First-principles data

a-InGaZnO4 with OH coverage of 6.9 nm⁻², Sn atom (in C2H7OSn; bonded to O and 2 C, and to O of the surface) of the adsorbed product of the step O-SnMe3* + H2O → O-SnMe2(OH)* + CH4 (earlier: SnMe4 binds at O-H and loses Me as CH4), coverage 0.86 per nm²
functional: PBEsol ΔSCF on r2SCAN+rVV10 geometries
remark: not checked against measurements; one small patch, and a learned potential made the glass; the surface is metastable, as it has a lower form; the product may have lower forms
core-level Sn 3d5/2 binding-energy shift (relative to Sn bonded to 4 C in gaseous SnMe4): 0.41 eV

p(2×2) asymmetric-dimer reconstruction of clean Ge(100), Sn atom (in C6H18N3Sn; bonded to 3 N, and to Ge of the surface) of the adsorbed product of the step Sn(NMe2)4 → Sn(NMe2)3* + NMe2*, coverage 0.78 per nm²
functional: PBEsol ΔSCF on r2SCAN+rVV10 geometries
remark: not checked against measurements; the product may have lower forms; less sure, as electrons probably drifted into a level that the hole pulls down
Sn 3d5/2 BE shift referenced to Sn bonded to 4 N in the free tetrakis(dimethylamino)tin molecule: -0.12 eV